Crystal, Space group, Functional, Result
IrCuZn2, Pmmn, r2SCAN meta-GGA, DOS(EF) (with SOC) 0.28 per eV per atom; cohesive energy per atom with spin-orbit coupling (SOC) 3.50 eV/atom
BaS3, No. 113, r2SCAN+rVV10, electron effective mass m* 0.78 m_0
tavorite-type FeSO4F, No. 2, r2SCAN+U, B/G ratio 1.61; longitudinal acoustic velocity 5.52 km s⁻¹; shear wave velocity 3.22 km s⁻¹; mean acoustic wave velocity 3.57 km s⁻¹; Debye temperature (ΘD) 462 K; lower limit of lattice thermal conductivity 1.3 W/(m K)
Nb14IrGa, Cmmm, r2SCAN meta-GGA, bare intraband plasma frequency ħω_p 4.69 eV; minimum unscreened plasma energy over polarizations 3.97 eV; lowest plasmon energy 11.83 eV; negative of the ratio of the real to the imaginary part of the permittivity at 633 nm 0.36; opaque-surface solar absorptance α_sol 32 %; luminous transmittance of a 10 nm thick film 18 %